r²SCAN gives an O atom (bonded to 1 In and 2 Ga; 3.60 Å from the defect) at an O vacancy (charge 0; the missing O was bonded to 1 In, 1 Ga and 1 Zn; nearest metals In at 1.6 Å, Ga at 1.7 Å, Zn at 1.8 Å, In at 3.7 Å and Zn at 4.0 Å) in amorphous InGaZnO4 with a low mass density of 4.75 g cm⁻³ (remark: such values missed their lab check; a learned potential made the glass) a nuclear quadrupole coupling constant C_Q of ¹⁷O of 3.95 MHz and an asymmetry parameter of the nuclear quadrupole interaction of 0.17.
LAK on r²SCAN geometries gives an O atom (bonded to 2 In and 2 Zn at 1.98 to 2.21 Å) in amorphous ternary oxide containing indium and zinc in a mole ratio of 1 to 3 (pristine, quenched model 2) (remark: such values missed their lab check; a learned potential made the glass) a nuclear quadrupole coupling constant C_Q of ¹⁷O of 1.35 MHz.
HSE06 on r²SCAN geometries predicts that an O atom (bonded to 1 In, 1 Ga and 2 Zn; 3.80 Å from the defect) at interstitial H (charge +1; as a hydroxyl; nearest metals Zn at 2.3 Å, Ga at 2.4 Å, Ga at 2.7 Å, Zn at 2.9 Å and Zn at 3.1 Å) in amorphous In-Ga-Zn-O (In:Ga:Zn = 1:1:2) (remark: such values missed their lab check; a learned potential made the glass; includes a lasting rearrangement of the glass) has a nuclear quadrupole coupling constant C_Q of ¹⁷O of -2.52 MHz.
r²SCAN predicts that an O atom (bonded to 3 In and 1 Zn; 3.53 Å from the defect) at interstitial H (charge +1; as a hydroxyl; nearest metals In at 2.6 Å, Zn at 2.6 Å, In at 2.7 Å, In at 2.9 Å and In at 3.0 Å) in amorphous ternary oxide containing indium and zinc in a mole ratio of 1 to 1 (remark: such values missed their lab check; a learned potential made the glass; includes a lasting rearrangement of the glass) has a nuclear quadrupole coupling constant C_Q of ¹⁷O of 3.18 MHz and an asymmetry parameter of the nuclear quadrupole interaction of 0.40.
HSE06 on r²SCAN geometries gives an O atom (bonded to 2 In and 2 Zn; 2.74 Å from the defect) at interstitial H (charge -1; as a hydroxyl; nearest metals In at 2.3 Å, In at 2.5 Å, Zn at 2.5 Å, In at 2.6 Å and In at 2.8 Å) in amorphous In-Ga-Zn-O (In:Ga:Zn = 4:2:3) (remark: such values missed their lab check; a learned potential made the glass; metals trap two of the electrons, and in HSE06 such forms are almost never as stable as charge +1; the sign means little, as η is near 1) a nuclear quadrupole coupling constant C_Q of ¹⁷O of -3.22 MHz.
r²SCAN gives an O atom (bonded to 3 In and 1 Zn; 3.36 Å from the defect) at interstitial H (charge -1; as a hydroxyl; nearest metals In at 2.6 Å, Ga at 2.7 Å, In at 2.7 Å, In at 3.1 Å and Zn at 3.2 Å) in amorphous In-Ga-Zn-O (In:Ga:Zn = 10:1:1) (remark: such values missed their lab check; a learned potential made the glass; metals trap two of the electrons, and in HSE06 such forms are almost never as stable as charge +1; includes a lasting rearrangement of the glass) a nuclear quadrupole coupling constant C_Q of ¹⁷O of 2.66 MHz and an asymmetry parameter of the nuclear quadrupole interaction of 0.76.
LAK on r²SCAN geometries predicts that an O atom (bonded to 2 In and 2 Zn; 3.62 Å from the defect) at an O vacancy holding one H (charge -1; as H on metal; the missing O was bonded to 2 In and 2 Zn; nearest metals Zn at 1.5 Å, In at 2.1 Å, In at 2.2 Å, Zn at 2.4 Å and In at 3.4 Å) in amorphous In-Ga-Zn-O (In:Ga:Zn = 2:1:1) (remark: such values missed their lab check; a learned potential made the glass; it may ionize in a larger cell; metals trap two of the electrons, and in HSE06 such forms are almost never as stable as charge +1) has a nuclear quadrupole coupling constant C_Q of ¹⁷O of 2.63 MHz.
r²SCAN predicts that an O atom (bonded to 2 Ga; 1.97 Å from the defect) at interstitial H (charge +1; as a hydroxyl; nearest metals Ga at 2.4 Å, Ga at 2.5 Å, Ga at 2.8 Å, Ga at 3.3 Å and Ga at 3.3 Å) in Ga2O3 (amorphous) (remark: such values missed their lab check; a learned potential made the glass; includes a lasting rearrangement of the glass) has a nuclear quadrupole coupling constant C_Q of ¹⁷O of -6.75 MHz and an asymmetry parameter of the nuclear quadrupole interaction of 0.46.
r²SCAN predicts that an O atom (bonded to 3 Ga; 3.20 Å from the defect) at an O vacancy holding two H (charge +2; as one H on metal and a hydroxyl; the missing O was bonded to 1 In and 2 Ga; nearest metals Ga at 2.0 Å, In at 2.0 Å, Ga at 2.5 Å, Zn at 3.5 Å and Ga at 3.5 Å) in amorphous In-Ga-Zn-O (In:Ga:Zn = 2:3:1) (remark: such values missed their lab check; a learned potential made the glass) has a nuclear quadrupole coupling constant C_Q of ¹⁷O of 5.04 MHz and an asymmetry parameter of the nuclear quadrupole interaction of 0.66.
HSE06 on r²SCAN geometries gives an O atom (bonded to 1 Ga and 2 Zn; to 2 Ga and 2 Zn without the defect; 1.87 Å from the defect) at interstitial H (charge -1; as a hydroxyl; nearest metals Ga at 2.3 Å, Zn at 2.4 Å, Zn at 2.5 Å, Zn at 2.6 Å and Zn at 2.6 Å) in amorphous In-Ga-Zn-O (In:Ga:Zn = 1:3:6) (remark: such values missed their lab check; a learned potential made the glass; metals trap two of the electrons, and in HSE06 such forms are almost never as stable as charge +1; includes a lasting rearrangement of the glass) a nuclear quadrupole coupling constant C_Q of ¹⁷O of 4.81 MHz.
LAK on r²SCAN geometries gives an O atom (bonded to 3 In at 2.04 to 2.13 Å) in amorphous ternary oxide containing indium and gallium in a mole ratio of 3 to 1 (pristine, quenched model 3) (remark: such values missed their lab check; a learned potential made the glass) a nuclear quadrupole coupling constant C_Q of ¹⁷O of 5.24 MHz.
HSE06 on r²SCAN geometries gives an O atom (bonded to 2 In and 2 Ga; 3.18 Å from the defect) at an O vacancy (charge +2; the missing O was bonded to 3 Ga; nearest metals Ga at 1.7 Å, Ga at 2.1 Å, Ga at 2.2 Å, Ga at 2.4 Å and Ga at 3.2 Å) in amorphous ternary oxide containing indium and gallium in a mole ratio of 1 to 5 (remark: such values missed their lab check; a learned potential made the glass) a nuclear quadrupole coupling constant C_Q of ¹⁷O of 2.05 MHz.
HSE06 on r²SCAN geometries predicts that an O atom (bonded to 2 Ga and 1 Zn; 3.08 Å from the defect) at an O vacancy holding one H (charge -1; as H on metal; the missing O was bonded to 3 Ga; nearest metals Ga at 1.6 Å, Ga at 1.8 Å, Ga at 2.1 Å, Ga at 3.4 Å and Ga at 3.6 Å) in amorphous In-Ga-Zn oxide (In:Ga:Zn = 1:3:2) (remark: such values missed their lab check; a learned potential made the glass; metals trap two of the electrons, and in HSE06 such forms are almost never as stable as charge +1) has a nuclear quadrupole coupling constant C_Q of ¹⁷O of 6.09 MHz.
HSE06 on r²SCAN geometries predicts that an O atom (bonded to 3 In and 1 Ga at 1.94 to 2.29 Å) in amorphous In-Ga-Zn-O (In:Ga:Zn = 2:2:1) (pristine, quenched model 3) (remark: such values missed their lab check; a learned potential made the glass; the sign means little, as η is near 1) has a nuclear quadrupole coupling constant C_Q of ¹⁷O of 1.89 MHz.
LAK on r²SCAN geometries gives an O atom (bonded to 4 In; 2.70 Å from the defect) at interstitial H (charge -1; as H on metal; nearest metals In at 1.8 Å, In at 2.2 Å, In at 2.8 Å, In at 3.4 Å and In at 3.5 Å) in amorphous In2O3 (remark: such values missed their lab check; a learned potential made the glass; usually not the lowest form at this charge) a nuclear quadrupole coupling constant C_Q of ¹⁷O of -2.09 MHz.
r²SCAN gives an O atom (bonded to 1 In and 2 Ga; 2.53 Å from the defect) at an O vacancy holding one H (charge -1; as H on metal; the missing O was bonded to 2 In and 2 Ga; nearest metals In at 2.0 Å, In at 2.3 Å, Ga at 2.3 Å, Ga at 2.3 Å and In at 2.9 Å) in amorphous In-Ga-Zn oxide (In:Ga:Zn = 3:2:1) (remark: such values missed their lab check; a learned potential made the glass; it may ionize in a larger cell; metals trap two of the electrons, and in HSE06 such forms are almost never as stable as charge +1) a nuclear quadrupole coupling constant C_Q of ¹⁷O of 3.73 MHz and an asymmetry parameter of the nuclear quadrupole interaction of 0.32.
LAK on r²SCAN geometries gives an O atom (bonded to 1 In and 3 Zn at 1.92 to 2.07 Å) in amorphous In-Ga-Zn oxide (In:Ga:Zn = 2:1:2) (defect-free, quenched sample 1) (remark: such values missed their lab check; a learned potential made the glass; the sign means little, as η is near 1) a nuclear quadrupole coupling constant C_Q of ¹⁷O of -1.38 MHz.